Heusler Co2FeSn(100) (Fm-3m) was studied in DFT (r2SCAN), where its WF equals 4.34 eV.